Compound & Space group & Case & Method & Remark & Result \\
\hline
BaScMg$_2$In$_2$ intermetallic & P$\bar{3}$m1 & - & LAK & - & formation energy per atom -0.35 eV/atom \\
CaClI & C2/m & -1.5% strain applied along the [001] axis & SevenNet-l3i5+D3(BJ) (machine-learned potential) & - & softest optical mode frequency at q = 0 (negative if unstable) 37.13 cm^-1 \\
ZrSe2Cl2 & C2/m & - & DFT (r2SCAN) & doubtful: it includes the strain energy of another functional's geometry & formation energy per atom -1.54 eV/atom \\
NbWSe$_2$Te$_2$ & P3m1 & - & r2SCAN+rVV10 & - & V/N 23.9 Å³ per atom \\
vanadium lead iodide VPb$_2$I$_6$ & C2/m & - & HSE12s & - & maximum local spin moment 2.848 μB \\
MgCu$_2$GeSe$_4$ & I$\bar{4}$2m & - & DFT (r2SCAN) & - & direction-averaged hole mass m$_h$ (harmonic mean) 0.256 mₑ \\
GaAl2N3 & P-3m1 & - & DFT (LDA) & - & V/N 8.5 Å³ per atom \\
TaW$_6$ intermetallic & R$\bar{3}$m & - & MACE-MPA-0 (machine-learned potential) & - & V/N 16.3 Å³ per atom \\
lithium hafnium rhodium silicide LiHfRhSi & F$\bar{4}$3m & - & PET-OMAD-S (machine-learned potential) & - & speed of sound (longitudinal, polycrystalline) 5.053 km/s; S-wave velocity of the polycrystalline material 2.592 km/s; Debye temperature (elastic) 356.5 K \\
AgCo$_2$BO$_4$ & I$\bar{4}$2m & - & hybrid DFT (HSE06) & not the ground state & direction-averaged hole mass m$_h$ (harmonic mean) 1.382 mₑ; maximum local spin moment 2.616 μB \\
Li$_3$SbS$_4$ & I$\bar{4}$2m & - & RPA@r2SCAN & - & formation energy per atom -1.09 eV/atom \\
BaMgAg$_2$Te$_2$F$_2$ & P4mm & - & r2SCAN-L & - & electron effective mass m* 0.13 mₑ \\
Bi$_2$S$_2$Se & R$\bar{3}$m & +1.6% strain applied along the [1$\bar{1}$00] axis & rVV10 & - & softest optical mode frequency at q = 0 (negative if unstable) 40.70 cm^-1 \\
FePbF6 & R-3 & - & DFT (r2SCAN) & - & density of states N(E) averaged over approximately E$_F$ ± 0.2 eV 0.100 states/eV per atom; degree of spin polarisation around E$_F$ -56.07 %; maximum local spin moment 3.968 μB \\
CdSn3S4 & P4/mmm & - & hybrid DFT (HSE06) & - & G$_{VRH}$ 28.58 GPa; Young's modulus (Voigt–Reuss–Hill average) 73.64 GPa; elastic modulus C$_{11}$ 96.89 GPa; elastic modulus C$_{12}$ 53.17 GPa; elastic modulus C$_{13}$ 22.40 GPa; elastic modulus C$_{33}$ 132.3 GPa \\
LaIr$_2$SiAs & I4mm & - & r2SCAN+SOC & - & formation energy per atom -0.94 eV/atom \\
Sr$_2$Ag$_3$ intermetallic & Immm & - & WC & - & density of states N(E) averaged over approximately E$_F$ ± 0.2 eV 0.497 states/eV per atom \\
Ag$_2$Br$_3$Cl & Pm & - & rev-vdW-DF2 & - & density of states N(E) averaged over approximately E$_F$ ± 0.2 eV 0.698 states/eV per atom \\
Cu2Ga2STe3 & C2 & +3.6% shear strain between [100] and [010] & DFT (r2SCAN) & - & theoretical E$_{gap}$ 0.73 eV \\
PtAl$_7$ intermetallic & C2/m & - & PET-OMat-S (machine-learned potential) & without LO-TO splitting & top zone-centre optical mode 359 cm^-1 \\
Pd3HfSe5 & R3 & - & DFT-PBEsol & - & bulk modulus B$_0$ 99 GPa \\
Rb3KCu4O4 & Imm2 & - & r2SCAN+D4 & - & energy relative to the composition-weighted average of KCuO and RbCuO in their Cmcm forms 4.418 meV per atom \\
D022 VAl$_3$ & - & biaxially strained by -0.5% in the (110) plane & r2SCAN-L & - & density of states N(E) averaged over approximately E$_F$ ± 0.2 eV 0.230 states/eV per atom; average Fermi velocity 1.986 10⁵ m/s; E(ε) − E(0) 0.852 meV per atom; average of the two in-plane principal stresses (tension taken as positive) -1.764 GPa \\
La$_2$Cr$_2$O$_3$Te$_2$ & I4/mmm & - & LAK & not the ground state; doubtful: it includes the strain energy of another functional's geometry & formation energy per atom -2.25 eV/atom \\